- hcp Ag (P63/mmc), (10-10) surface, 9.9 Å film: DFT (PBEsol) (remark: doubtful) density of states within about 0.2 eV of the Fermi level 0.245 states/eV per atom
- Sn2SiGe3 (Cm): PET-OMat-S (machine-learned potential) lowest optical phonon at the zone centre (negative if imaginary) 60.80 cm⁻¹
- (111)-oriented γ′-Ni3Al surface (Pm-3m), 4.1 Å thick layer: optB88-vdW (remark: doubtful: it includes the strain energy of another functional's geometry) surface energy 2.27 J/m2
- (111)-oriented L12-ordered Fe3Pd surface, 4.2 Å thick layer: DFT (PBEsol) net moment 2.15 μB/atom
- (100)-oriented ordered In0.5Ga0.5S surface (Pmn2_1), 7.6 Å thick layer: DFT (PBE) electron affinity 4.50 eV
- AlInPAs (Pm): DFT (PBE) volume 24.8 Å³/atom
- (111)-oriented L12 HfRh3 surface, 6.8 Å thick layer: r2SCAN meta-GGA density of states within about 0.2 eV of the Fermi level 1.043 states/eV per atom
- Mn2NiAuSb2 (R3m), neutral Sb-on-Au antisite defect, 24-atom supercell: DFT (PBEsol) density of states within about 0.4 eV of the Fermi level 0.481 states/eV per atom, spin polarisation near the Fermi level -10.00 %, net spin moment of the cell 32.94 μB, largest spin moment on one atom 3.758 μB
- (100)-oriented PtNi6 surface (C2/m), 15.0 Å thick layer: DFT (PBE) density of states within about 0.2 eV of the Fermi level 1.626 states/eV per atom, spin polarisation near the Fermi level -76.29 %, largest spin moment on one atom 0.747 μB
- epsilon-FeSi (P2_13), neutral missing Fe atom, 32-atom supercell: DFT (PBEsol) net spin moment of the cell 2.001 μB, largest spin moment on one atom 0.518 μB
- CdHgZn2Cl8, sheet: PET-OMAD-S+D3(BJ) (machine-learned potential) energy of formation -0.98 eV/atom
- ZrSnS4 (P2/m), freestanding sheet, 1L: optB88-vdW electron affinity 6.40 eV